Simulation summary

Task: estimate the r2SCAN+U result for NbW3O8 [Fmmm].
Answer: ρ_calc 9.08 g cm⁻³ and decomposition energy ΔE_d (compound minus competing phases) 44 meV/atom

Q: What does r²SCAN give for Nd₂Tb₄O₈(O₂) [Cm, #8]?
A: The ρ_calc is 7.91 g cm⁻³ and the decomposition energy ΔE_d (compound minus competing phases) is 47 meV/atom.

Task: estimate the r2SCAN+rVV10 result for ScVTe₂ [P-3m1, #164].
Answer: ρ_calc 6.07 g cm⁻³, decomposition energy ΔE_d (compound minus competing phases) 80 meV/atom, energy of cohesion 4.52 eV per atom and DOS at the Fermi level 0.60 per eV per atom

Q: What does r2SCAN+rVV10 give for NiCoMoS4 [Pmm2]?
A: The ρ_calc is 5.16 g cm⁻³, the decomposition energy ΔE_d (compound minus competing phases) is 43 meV/atom, the energy of cohesion is 4.70 eV per atom and the DOS at the Fermi level is 0.24 per eV per atom.

Task: estimate the r²SCAN result for ScCr2Co [Pmma].
Answer: ρ_calc 5.98 g cm⁻³, decomposition energy ΔE_d (compound minus competing phases) 77 meV/atom, energy of cohesion 4.00 eV per atom and DOS at the Fermi level 0.28 per eV per atom

Q: What does r2SCAN+U give for FePtInO₅ [Cc, #9]?
A: The ρ_calc is 8.00 g cm⁻³ and the decomposition energy ΔE_d (compound minus competing phases) is 124 meV/atom.

Task: estimate the r²SCAN result for TiTa₂AgZnSn₂Ge [P4, #75].
Answer: ρ_calc 10.05 g cm⁻³, decomposition energy ΔE_d (compound minus competing phases) 109 meV/atom, energy of cohesion 4.57 eV per atom and DOS at the Fermi level 0.40 per eV per atom

Q: What does r²SCAN give for BaTeO₂(SO₄) [P-42₁m, #113]?
A: The ρ_calc is 4.30 g cm⁻³, the decomposition energy ΔE_d (compound minus competing phases) is 104 meV/atom and the energy of cohesion is 4.58 eV per atom.